Calculated properties

## (110) Ti₃Co₅Al₂ surface (space group P4/mmm, #123), 4.1 Å slab
r²SCAN results
remark: doubtful
magnetic moment: 0.24 μB/atom

## ZrMnZn₄ (space group F4̄3m, #216)
HSEsol results
magnetic moment: 0.21 μB/atom

## Cu₂NiO₃ (space group Pmmn, #59)
r²SCAN results
remark: not the ground state
magnetic moment: 0.42 μB/atom

## (110) MnCo₃B₂ surface (space group Fmm2, #42), 5.4 Å slab
GGA-PBEsol results
magnetic moment: 0.86 μB/atom

## TiV₂NbO₈ (space group Pm, #6)
AM05 results
magnetic moment: 0.24 μB/atom

## Fe₂Pd₅ (space group C2/c, #15)
HSE results
remark: doubtful: the cells may be in different spin or electronic states, so their differences needn't come from the stated change
magnetic moment: 1.20 μB/atom

## Ba₃Ni₂O₆ (space group I4/mmm, #139)
r²SCAN results
magnetic moment: 0.18 μB/atom

## Ti4MnSe8 (space group F-43m), (001) surface, 15.5 Å film
r²SCAN results
magnetic moment: 0.54 μB/atom

## PdNi4Cu4 (space group I4/mmm), (001) surface, 7.1 Å film
HSE results
magnetic moment: 0.39 μB/atom

## (110) Fe₃AlSi₂ surface (space group P4/mmm, #123), 5.8 Å slab
GGA-PBEsol results
magnetic moment: 0.32 μB/atom

## Ca₂CuFeO₃S, (100) thin film, thickness t ≈ 8 Å
r²SCAN results
remark: doubtful: the cell isn't fully relaxed
magnetic moment: 0.61 μB/atom

## GdSi, (010) thin film, thickness t ≈ 8 Å
GGA-PBEsol results
magnetic moment: 3.67 μB/atom

## (010) Rb₂P₂MnS₆ surface (space group P2₁/c, #14), 18.3 Å slab
r²SCAN results
magnetic moment: 0.45 μB/atom

## (110) Mn₂IrSi surface (space group F4̄3m, #216), 4.1 Å slab
r²SCAN results
magnetic moment: 2.08 μB/atom

## Rh₃Co₄Ti (space group Pmm2, #25)
MS0 results
magnetic moment: 0.59 μB/atom

## MnCo5Ga4 (space group P4/mmm), (110) surface, 6.0 Å film
r²SCAN results
remark: doubtful: the cell isn't fully relaxed
magnetic moment: 0.81 μB/atom

## V₃Cr₅C₄O₄ (space group Cm, #8)
r²SCAN results
remark: doubtful: the cells may be in different spin or electronic states, so their differences needn't come from the stated change
magnetic moment: 0.63 μB/atom

## (101) U₂SbN₂ surface (space group I4/mmm, #139), 7.3 Å slab
GGA-PBEsol results
magnetic moment: 0.60 μB/atom

## YRuO3 (space group Pnma), (100) surface, 5.8 Å film
HSE results
magnetic moment: 0.20 μB/atom

## VCu₈ (space group I4/mmm, #139)
r²SCAN results
remark: not the ground state
magnetic moment: 0.31 μB/atom

## Ti5TaCo6 (space group Cmmm), (010) surface, 12.5 Å film
r²SCAN results
remark: doubtful
magnetic moment: 0.32 μB/atom

## TiAu3Zn2 (space group P4/mmm), (110) surface, 8.6 Å film
r²SCAN results
magnetic moment: 0.20 μB/atom

## (110) Mg₁₃Mn surface (space group C2/m, #12), 14.2 Å slab
HSE results
remark: not the ground state
magnetic moment: 0.27 μB/atom

## SrLaVO₄ (space group Cmcm, #63)
HSEsol results
magnetic moment: 0.29 μB/atom